DFT results

MgNi₃B₂ (P6₂22, hexagonal)
functional: phonons alone in r²SCAN, at 300 K
electron λ_mfp (300 K, r2SCAN): 15.4 nm

NaNiO₂ (Pmmn, orthorhombic)
functional: r²SCAN+U
modulus of elasticity in shear: 78 GPa
modulus of elasticity: 192 GPa

Cs₂Cu₇Nb₃Te₁₂ (Imm2, orthorhombic)
functional: r2SCAN
atomic volume: 31.2 Å³/atom

Ca₅SnBr₄ (I4/m, tetragonal)
functional: r2SCAN
current spin polarization P (majority minus minority): 0.00 %
smallest principal plasma frequency: 2.82 eV
max. eigenvalue of the ωp tensor: 3.36 eV
resistivity × mean free path (ρλ): 25.9 10⁻¹⁶ Ω m²
(ρλ)_min (best transport axis): 20.7 10⁻¹⁶ Ω m²
worst-axis ρλ product: 29.6 10⁻¹⁶ Ω m²

CsW₂(NO₂)F₁₄ (P1̄, triclinic)
functional: r²SCAN+rVV10
K0: 19 GPa

HoCoSi (Pnma, orthorhombic)
functional: r2SCAN
remark: 4f moments left out
net spin moment: 0.00 Bohr magnetons per atom

BeGa₂S₄ (I4̄, tetragonal)
functional: G0W0 from r²SCAN (with r²SCAN's spin-orbit coupling added)
calculated min. direct gap (G0W0, incl. SOC): 4.40 eV
calculated difference between the direct and fundamental band gaps (G0W0+SOC): 0.00 eV

Be₂SiS₄ (I4̄2m, tetragonal)
functional: r2SCAN
E_f: -0.98 eV atom⁻¹

InSb₂Se₄Cl (C2/m, monoclinic)
functional: r2SCAN
modulus of elasticity in shear: 13 GPa
modulus of elasticity: 33 GPa

Ba₂CaO₃ (P3̄m1, trigonal)
functional: r2SCAN
atomic volume: 18.6 Å³/atom

Cs₂SnGeTe₄ (P2₁/c, monoclinic)
functional: r²SCAN+rVV10
lattice thermal conductivity along the a axis at room temperature from the Boltzmann transport equation with r2SCAN: 0.20 W/(m·K)
lattice thermal conductivity along the b axis at room temperature (BTE, r2SCAN): 0.23 W/(m·K)
c-axis lattice thermal conductivity at room temperature from the Boltzmann transport equation with r2SCAN: 0.24 W/(m·K)
phonon mean free path at 50% cumulative lattice thermal conductivity at room temperature (BTE, r2SCAN): 7.9 nm
average lattice thermal conductivity κL at room temperature without isotope scattering (Boltzmann transport equation, r2SCAN): 0.22 W/(m·K)
four-phonon contribution to the total scattering rate of heat-carrying phonons at room temperature (BTE, r2SCAN): 16.9 %

Ta₂B (P4₂/mnm, tetragonal)
functional: r2SCAN
E_f: -0.36 eV atom⁻¹

Sr₁₈NiTi₆Ge₂O₃₆ (Fmmm, orthorhombic)
functional: r2SCAN
modulus of elasticity in shear: 82 GPa
modulus of elasticity: 204 GPa

CaPt₂Be₂ (I4/mmm, tetragonal)
functional: r2SCAN
density ρ: 9.51 g/cc
energy relative to the most stable decomposition products: 84 meV per atom
cohesion energy: 4.96 eV atom⁻¹
D(EF): 0.38 per eV per atom

V₂C (P4₂/mnm, tetragonal)
functional: r²SCAN, for the best-conducting or the mean polarisation
remark: above a zero of ε1 at 0.95 eV that is too damped to count
lowest plasmon energy ħω_p (highest-conductivity or averaged polarization): 10.72 eV

(101̄4)-oriented BaW₆Br₁₁Cl₃ surface (R3, rhombohedral)
functional: r2SCAN
surface energy: 0.18 J/m^2